[r2SCAN + T-matrix and Boltzmann transport] wurtzite ZnO in P6₃mc, Nᵢ defect, q = +1, S = 2/2, n_def = 1×10²⁰ cm⁻³, without phonon–carrier scattering, orientational average (remark: this method missed its lab check on dopants that give free carriers; the defect's scattering is probably a little low; leaves out scattering by the defect's spin or reorientation; rough, as an atom is too loosely held to be harmonic): κ_L (300 K, boundary MFP 20 nm) = 9.23 W m⁻¹ K⁻¹, κ_L (300 K, boundary MFP 100 nm) = 16.7 W m⁻¹ K⁻¹, κ_L (300 K, boundary MFP 1000 nm) = 26.2 W m⁻¹ K⁻¹
[r2SCAN+rVV10] O vacancy in the near-interface region of Al-doped HfO₂/SiO₂ on Si(001), 0.8 Å into the amorphous SiO2 from interface 2, the first interface of SiO2 with HfO2, total charge 0, reaction: Si-Si + a free H atom → Si• + H-Si, or a bridge of H (remark: one path at one site in one model; may include a change elsewhere in the stack; the start is hardly a minimum; not checked against measurements): E_a (forward) = 0.03 eV, reaction energy ΔE_r (E_FS − E_IS) = -0.88 eV
[PBEsol on HSE06 geometries] SiO₂/Si₃N₄, O vacancy (charge +2; 5.2 Å into the amorphous SiO2 from the interface; nearest its centre are Si at 2.2 Å, O at 2.2 Å and O at 2.3 Å) in a stack (remark: atoms' shifts narrowly missed their lab check; one small model of the interface): defect-induced Si 2p BE shift in the initial-state approximation (one atom, 3.8 Å from the defect center) = 1.56 eV, defect-induced O 1s BE shift in the initial-state approximation (one atom, 3.9 Å from the defect center) = 0.98 eV, defect-induced Si 2p BE shift in the initial-state approximation (one atom, 4.0 Å from the defect center) = 1.36 eV, defect-induced Si 2p BE shift in the initial-state approximation (one atom, 4.1 Å from the defect center) = 0.90 eV, defect-induced O 1s BE shift in the initial-state approximation (one atom, 4.2 Å from the defect center) = 0.81 eV
[HSE06 hybrid DFT] c-Si, (Te_Si + Oᵢ) complex, charge +1, spin 1/2, about Cs symmetry, nucleus: Si with 3 Si at 2.32 to 2.35 Å and 1 Te at 2.68 Å, with the most spin, mean of 2 alike (remark: probably depends on the cell's size; the isotropic part lacks core polarization): isotropic HFCC of ²⁹Si = -28.0 MHz, ²⁹Si anisotropic HFCC A_aniso (A∥ = A_iso + 2A_aniso) = -13.4 MHz
[r2SCAN on HSE06 geometries] hexagonal La₂O₃ in P3̄m1, (Ge_La + V_O) complex, charge 0, spin 1/2, on the O site with 4 La at a mean 2.39 Å, about Cs symmetry, nucleus: Ge with 2 O at 1.91 Å, part of the defect and with the most spin (remark: this charge is never the stable one): ⁷³Ge quadrupolar coupling constant = -29.8 MHz, spin density integrated over the atom's Voronoi cell = 0.514 electrons
[PBEsol on HSE06 geometries] m-ZrO₂, (Nb_Zr + V_O) complex, charge +2, spin 1/2, on the O site with 3 Zr at a mean 2.09 Å, about C1 symmetry, nucleus: Zr with 6 O at 2.04 to 2.24 Å, 3.57 Å from the atom with the most spin (remark: hardly checked against measurements for such a metal; the isotropic part lacks core polarization): ⁹¹Zr anisotropic hyperfine coupling constant b (A∥ = a + 2b) = -3.47 MHz
[DFT-LDA] layered hexagonal (held flat) GaN with Zn on 16.7% of the cation sites and Hf on 16.7% of the cation sites, clamped to the wurtzite phase's (0001) plane at -2% biaxial strain, one quasi-random Ga32Zn8Hf8N48 cell (remark: not checked against measurements): energy above the wurtzite film = 473.1 meV per formula unit
[r2SCAN on HSE06 geometries] bixbyite Y₂O₃, Cu_Y defect, defect charge -1, S = 1/2, Y position (6 × O, d_avg = 2.28 Å), ~C1 point symmetry: N↑ − N↓ summed over all Cu atoms = 0.65 electrons, N↑ − N↓ summed over all O atoms = 0.34 electrons, N↑ − N↓ summed over all Y atoms = 0.01 electrons
[r2SCAN meta-GGA] O segregated to the Σ17 (530)[001] symmetrical tilt grain boundary in body-centered cubic W, interstitial solute, areal density 1.14 nm⁻² (remark: the solute changed the boundary's structure): d_min(O-W) = 2.05 angstrom, Bader charge of the O solute = -1.27 e, Δδ_n (normal expansion, relative to clean GB) = 0.06 angstrom
[r2SCAN+rVV10] α-cristobalite SiO₂(101) slab bearing 4.9 single silanols (≡Si-OH) per square nanometer of surface, band of the antisymmetric Mo-Cl stretch of Cl bonded to Mo (one mode per cell) at the reacting site after the step O-MoCl4* + N2H4 → O-MoCl3(NHNH2)* + HCl (earlier: MoCl5 binds at O-H and loses Cl as HCl), in-plane cell area of 1.6 nm² (remark: such values missed their lab check in r2SCAN+rVV10; the product may have lower forms): harmonic vibrational wavenumber ν̃ = 421 1/cm
[ωB97M-V/SMD//B3LYP-D4] aqueous cleavage of the Si-C bond of Si(OH)2F-CH2SiH3 (a cluster model of SiC or SiCO) by HF with H3O⁺, associative route in 1 M pre-associated etchant with 3 extra explicit solvent waters (remark: this method missed its lab check; the change with temperature is unreliable): Gibbs free energy barrier at 80 °C (largest rise from the reactants or any preceding minimum) = 160.6 kJ mol⁻¹, log₁₀(k_TST/s⁻¹) per bond (80 °C, [preassociated etchant] = 1 M) = -10.9
[HSE06 hybrid DFT] a Ga dangling bond (backed by three N) with added OH near the interface of Si3N4 on the polar faces of Al0.25Ga0.75N, 0.6 Å into the Al0.25Ga0.75N from interface 1, the metal face, (0001), of Al0.25Ga0.75N against Si3N4 (remark: one site in one model; a metastable level; a lower structure may be missing; the passivant also bonds to other atoms; the carrier is trapped on other atoms nearby; its depth differs with its charge; this method missed its lab check): thermodynamic charge-state transition energy (+2/+1) from the valence band top of Al₀.₂₅Ga₀.₇₅N = 1.06 eV